PdCo6Rh (space group P-6m2)
functional: LDA
density of states within about 0.2 eV of the Fermi energy: 0.807 states/eV per atom
spin polarization P close to the Fermi level: -35.26 %
highest spin magnetic moment among all atomic sites: 1.743 Bohr magnetons

Cu5AgNi2 (space group Pmm2), [100] axis strained uniaxially by -3%
functional: LDA
density of states within about 0.2 eV of the Fermi energy: 0.502 states/eV per atom